DFT results

the reaction Ti(CH3)F3* + H* → TiF3* + CH4* on Al-terminated Al3Ti(110) was studied in optB88-vdW//rev-vdW-DF2 (remark: this method puts whole depositions too far uphill), where its surface reaction energy ΔE, each adsorbate in its own cell equals 0.12 eV.
hydrogenation of the surface acac ligand to Hacac* by NH3*, leaving NH2*, on Mo(111) (Hacac: acetylacetone (enol), acac: acetylacetonate) was studied in rev-vdW-DF2 (remark: not checked against measurements), where its surface reaction energy ΔE, each adsorbate in its own cell equals 0.40 eV.